Simulation summary

| Crystal | Symmetry | Theory | Elastic stiffness constant C44 [GPa] |
|---|---|---|---|
| Nb₃Co₃Ge₂Si | No. 174 | MACE-MPA-0 (machine-learned potential) | 132.1 |